compound  space group  case  functional  result
MgPbSeTe  #186  -  PET-OMat-S (machine-learned potential)  elastic constant C44 3.95 GPa; highest zone-centre vibration of the computed cell 254.4 cm⁻¹; Poisson's ratio (Hill average) 0.365; longitudinal speed of sound in a polycrystal 2.635 km/s; transverse speed of sound in a polycrystal 1.214 km/s; elastic Debye temperature 126.8 K
HfTiC (hafnium titanium carbide)  #166  superlattice with 2/2 periodicity  PET-OMAD-S (machine-learned potential)  bulk modulus 127 GPa